r2SCAN+D3(BJ) predicts that LiSe8 (C2/m) has a V/N of 25.3 Å³ per atom. EAM (force field) predicts that ZrNiAuAl (P-6m2) has a lowest optical phonon frequency at Γ (imaginary shown as negative) of 58.81 1/cm. HSE06 hybrid DFT gives MgGa2Se2Te2 (C2) ((100) in-plane biaxial strain of +2%) a theoretical band gap of 2.22 eV. r2SCAN meta-GGA gives Pt4Si3Ge (R3m) a crystallographic density D_x of 12.79 g cm⁻³, an average nearest-neighbor distance ⟨d_NN⟩ of 2.491 Å, a cell length a of 6.990 Å, a c-axis lattice parameter of 8.625 Å and a mean bond length between the Pt site and its 13 nearest neighbours of 2.954 Å. DFT (PBEsol) predicts that magnesium carbodiimide (MgCN2) (R-3m) ((0001)-plane biaxial strain: +2.25%, cell clamped out of plane) has a theoretical band gap of 3.76 eV. r2SCAN meta-GGA predicts that InAl4P3As2 (Imm2) ((001) in-plane biaxial strain of -1.2%) has a lowest optical phonon frequency at Γ (imaginary shown as negative) of 67.83 1/cm. AM05 gives BaCaZn2Pb2 (P-3m1) a V/N of 27.8 Å³ per atom. DFT (PBEsol) predicts that LiHF (C2/m) has a theoretical smallest direct gap of 7.223 eV. MS0 predicts that HfZrMoN2 (R3m) has a theoretical band gap of 0.00 eV. AM05 predicts that KBr2 (C2/m) ((100) in-plane biaxial strain of +3%) (remark: without LO-TO splitting) has a highest optical phonon frequency at Γ of 207 1/cm. r2SCAN meta-GGA gives rhombohedral elemental bismuth (uniaxial strain ε = +3% along [1-100]) a lowest optical phonon frequency at Γ (imaginary shown as negative) of 62.36 1/cm. PET-OMAD-S+D3(BJ) (machine-learned potential) gives Al6P2As3Sb (P-4m2) a lowest optical phonon frequency at Γ (imaginary shown as negative) of 53.31 1/cm.